Simulation summary

Compound  Symmetry  Case  Theory  Remark  Result
ordered PbS0.25Se0.5Te0.25  P2/m  -1.6% biaxial strain in the (001) plane  GFN1-xTB (tight binding)  -  total energy per atom referenced to zero strain 3.448 meV atom⁻¹; average in-plane stress (σxx + σyy)/2 (tensile > 0) -1.309 GPa
CaO2  Cmcm  -3% biaxial strain in the (001) plane  AM05  -  total energy per atom referenced to zero strain 13.66 meV atom⁻¹; average in-plane stress (σxx + σyy)/2 (tensile > 0) -5.433 GPa
ordered Hg0.2Zn0.8S  I-4  -0.8% biaxial strain in the (001) plane  DFT (PBEsol)  -  total energy per atom referenced to zero strain 0.673 meV atom⁻¹; average in-plane stress (σxx + σyy)/2 (tensile > 0) -0.669 GPa
cubic GaAs  -  +2.4% uniaxial strain along [111]  SG4  -  total energy per atom referenced to zero strain 4.952 meV atom⁻¹; uniaxial normal stress (compression negative) 3.030 GPa
delafossite PdCoO2  -  +1.5% uniaxial strain along [0001]  DFT (PBEsol)  -  total energy per atom referenced to zero strain 3.200 meV atom⁻¹; uniaxial normal stress (compression negative) 6.854 GPa
Mg2PbS3  P-3m1  +2% biaxial strain in the (0001) plane, other dimensions held  DFT (r2SCAN)  -  total energy per atom referenced to zero strain 7.741 meV atom⁻¹; average in-plane stress (σxx + σyy)/2 (tensile > 0) 2.984 GPa
Ca4PCl5  C2/m  -2% uniaxial strain along [100]  WC  -  total energy per atom referenced to zero strain 2.290 meV atom⁻¹; uniaxial normal stress (compression negative) -1.399 GPa
SrMg2N2  P-3m1  +1.5% uniaxial strain along [1-100]  DFT (PBEsol)  -  total energy per atom referenced to zero strain 1.518 meV atom⁻¹; uniaxial normal stress (compression negative) 2.452 GPa
ordered W0.25Mo0.75SeTe  P3m1  +2.25% shear strain between [1-100] and [11-20]  rVV10  -  total energy per atom referenced to zero strain 1.984 meV atom⁻¹; shearing stress 1.183 GPa
CaZn2P2  P-3m1  +3% uniaxial strain along [11-20]  PET-MAD-S 1.6 (machine-learned potential)  -  total energy per atom referenced to zero strain 6.538 meV atom⁻¹; uniaxial normal stress (compression negative) 3.615 GPa
beta-Bi2Ti4O11  -  -0.5% uniaxial strain along [010]  DFT (r2SCAN)  -  total energy per atom referenced to zero strain 0.239 meV atom⁻¹; uniaxial normal stress (compression negative) -1.251 GPa
FrLiHgS2  I-4m2  +0.75% shear strain between [110] and [001]  MS-B86bl  -  total energy per atom referenced to zero strain -0.006 meV atom⁻¹; shearing stress 0.055 GPa
LiCa2PSe  P4/mmm  -4.5% biaxial strain in the (001) plane, other dimensions held  DFT (r2SCAN)  -  total energy per atom referenced to zero strain 49.22 meV atom⁻¹; average in-plane stress (σxx + σyy)/2 (tensile > 0) -7.429 GPa
α′-Ag3In  Pm-3m  +3.38% shear strain between [001] and [110]  DFT (LDA)  doubtful  total energy per atom referenced to zero strain 1.145 meV atom⁻¹
ordered Ge0.75Si0.25  Pmma  +3% biaxial strain in the (010) plane  GFN1-xTB (tight binding)  -  total energy per atom referenced to zero strain 16.20 meV atom⁻¹; average in-plane stress (σxx + σyy)/2 (tensile > 0) 3.456 GPa
InS  R-3m  -3% biaxial strain in the (0001) plane, other dimensions held  r²SCAN+D3(BJ)  -  total energy per atom referenced to zero strain 17.57 meV atom⁻¹; average in-plane stress (σxx + σyy)/2 (tensile > 0) -3.698 GPa
B7P2As3Sb2  R3m  +3.6% biaxial strain in the (11-20) plane, other dimensions held  PET-MAD-S 1.6 (machine-learned potential)  -  total energy per atom referenced to zero strain 36.97 meV atom⁻¹; average in-plane stress (σxx + σyy)/2 (tensile > 0) 10.61 GPa
AlBAsSb  Pmm2  +1% biaxial strain in the (001) plane  PET-MAD-S 1.6 (machine-learned potential)  -  total energy per atom referenced to zero strain 1.591 meV atom⁻¹; average in-plane stress (σxx + σyy)/2 (tensile > 0) 1.221 GPa
SrAl2O4  C2  +0.75% biaxial strain in the (010) plane  rigid-ion Morse (force field)  -  total energy per atom referenced to zero strain 0.513 meV atom⁻¹; average in-plane stress (σxx + σyy)/2 (tensile > 0) 0.833 GPa
Al4P3As  Amm2  -4.5% biaxial strain in the (010) plane  DFT (PBEsol)  -  total energy per atom referenced to zero strain 45.07 meV atom⁻¹; average in-plane stress (σxx + σyy)/2 (tensile > 0) -7.621 GPa
Cu2ZnSiS2Te2  C2  -0.75% biaxial strain in the (001) plane  r²SCAN+D4+SOC  -  total energy per atom referenced to zero strain 0.842 meV atom⁻¹; average in-plane stress (σxx + σyy)/2 (tensile > 0) -0.840 GPa
Pt2Cu5Ni  I4/mmm  +2% biaxial strain in the (100) plane  EAM (force field)  -  total energy per atom referenced to zero strain 7.713 meV atom⁻¹; average in-plane stress (σxx + σyy)/2 (tensile > 0) 5.047 GPa
Sn3Si5GeC3  Cm  +3% biaxial strain in the (001) plane, other dimensions held  DFT (PBEsol)  -  total energy per atom referenced to zero strain 24.12 meV atom⁻¹; average in-plane stress (σxx + σyy)/2 (tensile > 0) 6.636 GPa
Mn2NiPt9  P-3m1  +0.8% biaxial strain in the (0001) plane  PET-OMat-S (machine-learned potential)  -  total energy per atom referenced to zero strain 1.894 meV atom⁻¹; average in-plane stress (σxx + σyy)/2 (tensile > 0) 2.488 GPa
2H-YCuO2  P63/mmc  +0.5% biaxial strain in the (0001) plane  DFT (r2SCAN)  -  total energy per atom referenced to zero strain 0.474 meV atom⁻¹; average in-plane stress (σxx + σyy)/2 (tensile > 0) 0.984 GPa
CsI2  C2/m  +1% biaxial strain in the (100) plane  DFT (PBEsol)  -  total energy per atom referenced to zero strain 0.425 meV atom⁻¹; average in-plane stress (σxx + σyy)/2 (tensile > 0) 0.127 GPa
NiPt5Fe2  I4/mmm  -3.6% biaxial strain in the (001) plane, other dimensions held  EAM (force field)  -  total energy per atom referenced to zero strain 57.43 meV atom⁻¹; average in-plane stress (σxx + σyy)/2 (tensile > 0) -20.10 GPa
rocksalt YN  -  +3% uniaxial strain along [001], other dimensions held  optB88-vdW  -  total energy per atom referenced to zero strain 11.86 meV atom⁻¹; uniaxial normal stress (compression negative) 8.330 GPa
In3NAs2  P3m1  +2% biaxial strain in the (10-10) plane, other dimensions held  PET-MAD-S 1.6 (machine-learned potential)  -  total energy per atom referenced to zero strain 9.446 meV atom⁻¹; average in-plane stress (σxx + σyy)/2 (tensile > 0) 3.011 GPa
GeSi2  I-4m2  +2.4% uniaxial strain along [001]  DFT (r2SCAN)  -  total energy per atom referenced to zero strain 4.647 meV atom⁻¹; uniaxial normal stress (compression negative) 3.091 GPa
ilmenite-type CdSnO3  -  +1.5% uniaxial strain along [11-20]  OFR2  -  total energy per atom referenced to zero strain 1.511 meV atom⁻¹; uniaxial normal stress (compression negative) 2.569 GPa
ZnAl2O4 spinel  Fd-3m  -0.5% biaxial strain in the (001) plane  DFT (r2SCAN)  -  total energy per atom referenced to zero strain 0.491 meV atom⁻¹; average in-plane stress (σxx + σyy)/2 (tensile > 0) -1.474 GPa